Within r2SCAN meta-GGA, orthorhombic Ir₂W in Cmcm, #63 is found to have a mass density of 21.50 g/cm³, an E_hull (compound itself excluded from the hull) of 60 meV atom⁻¹, an energy of cohesion of 7.71 eV atom⁻¹ and an electronic density of states at the Fermi level N(EF) of 0.54 per eV per atom.
Within r2SCAN meta-GGA, tetragonal MnBaAsF in P4/nmm, #129 is found to have a mass density of 5.44 g/cm³, an E_hull (compound itself excluded from the hull) of -30 meV atom⁻¹ and an energy of cohesion of 4.48 eV atom⁻¹.
Within r2SCAN meta-GGA, BaNi2P2 in I4/mmm is found to have a mass density of 5.73 g/cm³, an E_hull (compound itself excluded from the hull) of -5 meV atom⁻¹, an energy of cohesion of 4.51 eV atom⁻¹ and an electronic density of states at the Fermi level N(EF) of 0.66 per eV per atom.
Within r²SCAN+rVV10, orthorhombic Cu₃Na₃SeS₂ in Pmmn, #59 is found to have a mass density of 4.37 g/cm³, an E_hull (compound itself excluded from the hull) of 49 meV atom⁻¹ and an energy of cohesion of 3.48 eV atom⁻¹.
Within DFT (PBEsol), tetragonal Ti₂Be₂Ba₄NaB₆O₁₈Cl₃ in P4₂nm, #102 is found to have a mass density of 3.72 g/cm³.
Within r²SCAN+rVV10, tetragonal Ga₇InLi₈Te₁₆ in P4̄, #81 is found to have a mass density of 4.69 g/cm³, an E_hull (compound itself excluded from the hull) of 2 meV atom⁻¹ and an energy of cohesion of 3.12 eV atom⁻¹.
Within r2SCAN meta-GGA, rhombohedral PbCd₁₇Ba in R3m, #160 is found to have a mass density of 8.26 g/cm³, an E_hull (compound itself excluded from the hull) of 47 meV atom⁻¹, an energy of cohesion of 1.30 eV atom⁻¹ and an electronic density of states at the Fermi level N(EF) of 0.35 per eV per atom.
orthorhombic GaPd₂ in Pnma, #62 was studied in r2SCAN meta-GGA, where its mass density equals 10.71 g/cm³, its E_hull (compound itself excluded from the hull) equals -35 meV atom⁻¹, its energy of cohesion equals 4.32 eV atom⁻¹ and its electronic density of states at the Fermi level N(EF) equals 0.40 per eV per atom.
cubic MoGe in P2₁3, #198 was studied in r2SCAN meta-GGA, where its mass density equals 9.12 g/cm³, its E_hull (compound itself excluded from the hull) equals 73 meV atom⁻¹, its energy of cohesion equals 4.83 eV atom⁻¹ and its electronic density of states at the Fermi level N(EF) equals 0.67 per eV per atom.
Mg2ZnN2 in Ibca was studied in r2SCAN meta-GGA, where its mass density equals 3.97 g/cm³, its E_hull (compound itself excluded from the hull) equals 19 meV atom⁻¹ and its energy of cohesion equals 3.55 eV atom⁻¹.
cubic Ni₂Hf₃Sc in Fd3̄m, #227 was studied in r2SCAN meta-GGA, where its mass density equals 10.52 g/cm³, its energy of cohesion equals 5.68 eV atom⁻¹ and its electronic density of states at the Fermi level N(EF) equals 0.836 per eV per atom.
Within r2SCAN meta-GGA, monoclinic Al₉Sc₂YH₈ in Cm, #8 (no spin) is found to have a mass density of 2.65 g/cm³, an energy of cohesion of 3.35 eV atom⁻¹ and an electronic density of states at the Fermi level N(EF) of 0.166 per eV per atom.